Calculated properties

V2MnAg2SrO8 in C2/c, monoclinic
functional: HSE06
bipolar splitting: 0.05 eV